Task: estimate the r2SCAN+rVV10 result for initially bare Cu(110), after adsorbing 5.6 O per nm² (0.72 nm² cell) (remark: a rebuilt layer, which a real surface needn't reach).
Answer: number of back bonds broken in the simulation cell 12

Q: What does r2SCAN+rVV10 give for a rearranged form of bare C54-TiSi2(001), after adsorbing 11.5 H per nm² (1.57 nm² cell) (remark: a rebuilt layer, which a real surface needn't reach)?
A: The number of back bonds broken in the simulation cell is 17.

Task: estimate the r2SCAN+rVV10 result for Al(111) slab, initially bare, with S surface coverage of 1.2 atoms per square nanometre (periodic surface cell, 0.83 nm² in area).
Answer: number of back bonds broken in the simulation cell 0.0

Q: What does r2SCAN+rVV10 give for a rearranged form of fluorinated β-Ga2O3(010), with terminal F and bridging F, after replacing 1.5 O per nm² by 2 F each (periodic surface cell, 1.37 nm² in area)?
A: The number of back bonds broken in the simulation cell is 0.0.

Task: estimate the r2SCAN+rVV10 result for the surface obtained from clean α-Al2O3(0001) by exchanging 10.2 O/nm² for 2 F apiece (periodic surface cell, 1.37 nm² in area) (remark: a rebuilt layer, which a real surface needn't reach).
Answer: number of back bonds broken in the simulation cell 1

Q: What does r2SCAN+rVV10 give for AlN(10-10), with one F on each top Al and one H on each top N, after adsorbing 2.2 HF per nm² (0.93 nm² cell) (remark: a rebuilt layer, which a real surface needn't reach)?
A: The number of back bonds broken in the simulation cell is 5.

Q: What does r2SCAN+rVV10 give for an otherwise bare amorphous HfO2 slab carrying 0.8 adsorbed HBr per nm² (periodic surface cell, 1.20 nm² in area) (remark: one patch of a glass that a learned potential made)?
A: The number of back bonds broken in the simulation cell is 0.0.

Q: What does r2SCAN+rVV10 give for initially clean anatase TiO2(101) after substitution of 1.7 O atoms per nm², each by 2 Cl (periodic surface cell, 1.16 nm² in area)?
A: The number of back bonds broken in the simulation cell is 0.0.